DFT results

With DFT (PBEsol), we obtain for the (10-10) surface of PtCrSb2 (P-3m1) (7.1 Å film) a density of states within about 0.2 eV of the Fermi energy of 0.484 states/eV per atom, a DOS spin polarization near E_F of 27.55 % and a maximum spin magnetic moment on a single atom of 2.947 μB.
Calculations on the (110) surface plane of zinc-blende ZnSe (thickness t = 9.8 Å) with DFT (PBE) (remark: doubtful: it includes the strain energy of another functional's geometry) yield a γ_surf of 0.30 J/m^2. In experiments on it, the surface energy is 0.6 J/m² ((110) face, fracture energy, fracture experiments).
Calculations on a sheet of ordered Hf0.5Ti0.5Se2 with r2SCAN meta-GGA yield an EA of 5.39 eV.
Calculations on Nb3CN2 (Immm) with optB88-vdW yield a density of states within about 0.2 eV of the Fermi energy of 0.432 states/eV per atom.
With DFT (PBE), we obtain for the (010) surface plane of PtNiGe2 (Pmc21, orthorhombic) (thickness t = 12.1 Å) a γ_surf of 1.55 J/m^2.
With DFT (PBE), we obtain for the (100) surface of BaHfTe3 (Pnma) (12.0 Å film) an EA of 4.36 eV.
Calculations on GeSc2S4 (I-4m2, tetragonal) with DFT (PBEsol) yield a calculated band-gap energy of 0.21 eV.
Calculations on LiSn2As2 (R-3m) with CHGNet 0.3.0 (machine-learned potential) yield a mean atomic volume of 25.1 Å^3/atom.
Calculations on the point defect Ge(Ga) in ordered Ga0.5Al1.5O3 (R-3, rhombohedral) (substituted fraction x = 1/4) with PBE+D3 (remark: doubtful: it includes the strain energy of another functional's geometry) yield a substitution energy E_sub of 2.87 eV.
With r2SCAN+rVV10, we obtain for Mg4H2O5 (P-3m1) a calculated lowest direct bandgap of 5.164 eV.
With r2SCAN meta-GGA, we obtain for Sn3PbGe4Si4 (Cm, monoclinic) (remark: doubtful: the gap is so narrow that the bands may be crossed or inverted) a calculated band-gap energy of 0.07 eV.
With DFT (PBE), we obtain for the point defect Va(As)^0 (site 3 of 3) in Al6PAs3Sb2 (Cm, monoclinic) (36-atom supercell) an average outward displacement of the defect's nearest neighbors of -0.268 angstrom and a largest atomic shift in the host crystal of 0.455 angstrom.
With PET-MAD-S 1.6 (machine-learned potential), we obtain for Li3TlTe2Se (P4/mmm, tetragonal) a mean atomic volume of 28.8 Å^3/atom.
Calculations on the (110) surface plane of RhNiAl2 (P4/mmm, tetragonal) (thickness t = 4.1 Å) with r2SCAN meta-GGA yield a mean nearest-neighbour distance of 2.471 angstrom, a film thickness (nucleus to nucleus) of 2.139 angstrom and a min. internuclear distance of 2.447 angstrom.
With DFT (PBEsol), we obtain for the point defect O(i)^0 in TaSi2 (P3212, trigonal) (27-atom host supercell, Ta-rich regime) a formation enthalpy of 0.03 eV.
With DFT (PBEsol), we obtain for AgCu2Al3 (P2/m, monoclinic) a density of states within about 0.4 eV of the Fermi energy of 0.318 states/eV per atom.